First-principles data

Q: What does r2SCAN+U give for Sr₆BiFe(BO₃)₆ (R3̄)?
A: The distance between the nearest boron and oxygen atoms is 1.36 angstrom, the distance between the nearest iron and oxygen atoms is 2.03 angstrom, the distance between the nearest bismuth and oxygen atoms is 2.36 angstrom and the distance between the nearest strontium and oxygen atoms is 2.52 angstrom.

Q: What does r2SCAN meta-GGA give for the (041) surface plane of BaVN₂ (Cmce) (Ba termination above a half layer of N and 2 N)?
A: The computed band gap at the surface is 0.00 eV.